Q: What does harmonic transition-state theory on optB88-vdW//rev-vdW-DF2 give for the loss of one O atom from adsorbed MoO2Cl to the Mo(110) surface, leaving MoOCl* and O* (remark: the same calculation in rev-vdW-DF2 missed its lab check on barriers)?
A: The base-10 logarithm of the forward reaction rate constant in s⁻¹ at 200 °C is 9.1, the base-10 logarithm of the forward reaction rate constant in s⁻¹ at 300 °C is 9.8, the base-10 logarithm of the forward reaction rate constant in s⁻¹ at 400 °C is 10.3 and the log10 of the backward rate constant in site⁻¹ s⁻¹ at 300 °C and unit coverages is 4.3.

Q: What does harmonic transition-state theory on optB88-vdW//rev-vdW-DF2 give for the reaction (CH3)2NNH2* → N(CH3)2* + NH2* on Ru(0001) precovered with 1.9 (EtCp) per nm² (1.59 nm² cell) (remark: the same calculation in rev-vdW-DF2 missed its lab check on clean surfaces' barriers; may be too fast, as any rise to the separated fragments isn't counted)?
A: The base-10 logarithm of the forward reaction rate constant in s⁻¹ at 200 °C is 11.5, the base-10 logarithm of the forward reaction rate constant in s⁻¹ at 300 °C is 11.8 and the base-10 logarithm of the forward reaction rate constant in s⁻¹ at 400 °C is 12.0.

Task: estimate the harmonic transition-state theory on RPBE//rev-vdW-DF2 result for Ta(NH3)Br2* dissociation to Ta(NH2)Br2* + H* over ε-TaN(10-11) with N termination.
Answer: base-10 logarithm of the forward reaction rate constant in s⁻¹ at 200 °C 2.8, base-10 logarithm of the forward reaction rate constant in s⁻¹ at 300 °C 4.4, base-10 logarithm of the forward reaction rate constant in s⁻¹ at 400 °C 5.4 and log10 of the backward rate constant in site⁻¹ s⁻¹ at 300 °C and unit coverages -5.9

Q: What does harmonic transition-state theory on RPBE//rev-vdW-DF2 give for the reaction Nb(N(CH3)2)2* + H* → Nb(N(CH3)2)* + HN(CH3)2* on Si-terminated NbSi2(10-12)?
A: The log₁₀(k1/s⁻¹), forward step, per site with θ = 1 for each adsorbed reactant, T = 200 °C is 4.8, the log₁₀(k1/s⁻¹), forward step, per site with θ = 1 for each adsorbed reactant, T = 300 °C is 6.6, the log₁₀(k1/s⁻¹), forward step, per site with θ = 1 for each adsorbed reactant, T = 400 °C is 7.9 and the log10 of the backward rate constant in site⁻¹ s⁻¹ at 300 °C and unit coverages is 5.3.

Task: estimate the harmonic transition-state theory on optB88-vdW//rev-vdW-DF2 result for the reaction Ru(tmm)(CO)3* → Ru(CH2C(CH)CH2)(CO)3* + H* on Ru/Si-terminated CsCl-type RuSi(110) (tmm: trimethylenemethane) (remark: the same calculation in rev-vdW-DF2 missed its lab check on barriers; the barrier may be too low, as DFT didn't follow the whole path).
Answer: base-10 logarithm of the forward reaction rate constant in s⁻¹ at 200 °C 3.5, base-10 logarithm of the forward reaction rate constant in s⁻¹ at 300 °C 5.1, base-10 logarithm of the forward reaction rate constant in s⁻¹ at 400 °C 6.3, log10 of the backward rate constant in site⁻¹ s⁻¹ at 300 °C and unit coverages -5.2 and log10 of the reactive sticking coefficient at 300 °C -7.0

Q: What does harmonic transition-state theory on RPBE//rev-vdW-DF2 give for the reaction cyclo[C(CHC)CHCHCHCH]* → CHCHCHCHCCHC* on Ni(111)?
A: The base-10 logarithm of the forward reaction rate constant in s⁻¹ at 200 °C is 3.5, the base-10 logarithm of the forward reaction rate constant in s⁻¹ at 300 °C is 5.2, the base-10 logarithm of the forward reaction rate constant in s⁻¹ at 400 °C is 6.4 and the log10(k_−1/s⁻¹), reverse step, T = 300 °C is 11.0.

Q: What does harmonic transition-state theory on optB88-vdW//rev-vdW-DF2 give for hydrogen abstraction from CH3OH* by hfac* yielding CH3O* and Hhfac* on the (211) face of rhodium (Hhfac: hexafluoroacetylacetone (enol), hfac: hexafluoroacetylacetonate) (remark: the same calculation in rev-vdW-DF2 missed its lab check on barriers)?
A: The log₁₀(k1/s⁻¹), forward step, per site with θ = 1 for each adsorbed reactant, T = 200 °C is 10.1, the log₁₀(k1/s⁻¹), forward step, per site with θ = 1 for each adsorbed reactant, T = 300 °C is 10.4, the log₁₀(k1/s⁻¹), forward step, per site with θ = 1 for each adsorbed reactant, T = 400 °C is 10.7 and the log10 of the backward rate constant in site⁻¹ s⁻¹ at 300 °C and unit coverages is 7.9.

Task: estimate the harmonic transition-state theory on optB88-vdW//rev-vdW-DF2 result for the reaction Al(N(CH3)2)2(EtCp)* → Al(N(CH3)2)2* + (EtCp)* on Al/Co-terminated CoAl(110) (remark: the same calculation in rev-vdW-DF2 missed its lab check on barriers).
Answer: base-10 logarithm of the forward reaction rate constant in s⁻¹ at 200 °C 9.6, base-10 logarithm of the forward reaction rate constant in s⁻¹ at 300 °C 10.3, base-10 logarithm of the forward reaction rate constant in s⁻¹ at 400 °C 10.9, log10 of the backward rate constant in site⁻¹ s⁻¹ at 300 °C and unit coverages 6.3 and log10 of the reactive sticking coefficient at 300 °C 0.0

Q: What does harmonic transition-state theory on rev-vdW-DF2 give for Ir(C2H5)F5(ads) → Ir(C2H4)F5(ads) + H(ads) on IrAl(110) with mixed Al/Ir termination (remark: this method missed its lab check on barriers; the path may rise further; only an estimate, as no saddle converged; further bonds break past the saddle)?
A: The base-10 logarithm of the forward reaction rate constant in s⁻¹ at 200 °C is 11.2, the base-10 logarithm of the forward reaction rate constant in s⁻¹ at 300 °C is 11.2, the base-10 logarithm of the forward reaction rate constant in s⁻¹ at 400 °C is 11.2 and the log10 of the backward rate constant in site⁻¹ s⁻¹ at 300 °C and unit coverages is 5.3.

Q: What does harmonic transition-state theory on RPBE//rev-vdW-DF2 give for the reaction SiI2OCH(CH2N(CH3)2)(CH3)* → SiIOCH(CH2N(CH3)2)(CH3)* + I* on Si-terminated NiSi2(111)?
A: The base-10 logarithm of the forward reaction rate constant in s⁻¹ at 200 °C is 6.5, the base-10 logarithm of the forward reaction rate constant in s⁻¹ at 300 °C is 7.6, the base-10 logarithm of the forward reaction rate constant in s⁻¹ at 400 °C is 8.4 and the log10 of the backward rate constant in site⁻¹ s⁻¹ at 300 °C and unit coverages is 6.6.

Task: estimate the harmonic transition-state theory on rev-vdW-DF2 result for the reaction between surface-bound NH3 and one chlorine adatom that leaves NH2 and HCl adsorbed on the Si-terminated (10-11) face of hexagonal MoSi2 (remark: this method missed its lab check on barriers; the barrier may be too low, as DFT didn't follow the whole path).
Answer: log₁₀(k1/s⁻¹), forward step, per site with θ = 1 for each adsorbed reactant, T = 200 °C -0.5, log₁₀(k1/s⁻¹), forward step, per site with θ = 1 for each adsorbed reactant, T = 300 °C 1.9, log₁₀(k1/s⁻¹), forward step, per site with θ = 1 for each adsorbed reactant, T = 400 °C 3.6 and log10 of the backward rate constant in site⁻¹ s⁻¹ at 300 °C and unit coverages 6.4

Q: What does harmonic transition-state theory on optB88-vdW//rev-vdW-DF2 give for the reaction SiHN(CH3)2* → N(CH3)2* + SiH* on Si-terminated CoSi2(111) (remark: the same calculation in rev-vdW-DF2 missed its lab check on barriers)?
A: The base-10 logarithm of the forward reaction rate constant in s⁻¹ at 200 °C is 7.6, the base-10 logarithm of the forward reaction rate constant in s⁻¹ at 300 °C is 8.6, the base-10 logarithm of the forward reaction rate constant in s⁻¹ at 400 °C is 9.3 and the log10 of the backward rate constant in site⁻¹ s⁻¹ at 300 °C and unit coverages is 10.3.